Computed values

- clean W(110) surface, one impact of a neutral 25 eV Ne atom, incident along the normal, on a line that passes 0.87 Å from W at the top and 0.84 Å from W 2.1 Å below the top, slab at 0 K, at the moment of the greatest force on the projectile: r2SCAN+rVV10 on r2SCAN geometries (remark: not checked against measurements; one trajectory, not a mean) potential energy relative to the slab at rest and the projectile at infinity 17.29 eV
- O-deficient site (V_O) with 2 F added, close to the a-ZrO₂/a-SiO₂ interface, 0.3 Å into the amorphous ZrO2 from interface 1: DFT-r2SCAN (remark: one site in one model; a lower structure may be missing; not checked against measurements) energy released on binding 2 free F atoms, for EF = E_VBM of amorphous ZrO₂ 6.39 eV, −ΔE for the capture of 2 free F atoms, EF at midgap of a-ZrO₂ 10.38 eV
- monoclinic HfO2 [P21/c], Al on Hf's site next to Al on Hf's site, net spin 0 μB at charge 0 and 1 μB at charge -1, in a metastable form at charge -1: DFT-HSE06 (remark: one charge is never the lowest (negative U)) mass-weighted structural difference ΔQ = (Σ mi ΔR_i²)^½ between charge states 0 and -1 4.54 amu^½ Å, ΔR_max between charge states 0 and -1 0.48 Å
- θ-Al₂O₃, vacancy on the O sublattice, on the O site with 3 Al neighbours at a mean 1.83 Å, net spin 1 μB at charge +1 and 0 μB at charge 0, in a metastable form at charge 0: DFT-r2SCAN (remark: one charge is never the lowest (negative U); such barriers missed their lab check, and real ones can be far lower) classical e⁻ capture barrier (CCD curve crossing, q_initial = +1) 0.48 eV, Marcus electron-capture barrier, q = +1 0.36 eV, height of the crossing point above the initial-state minimum in the configuration coordinate diagram, hole capture at q = 0 0.16 eV, hole capture barrier from Marcus theory (initial charge state 0) 0.16 eV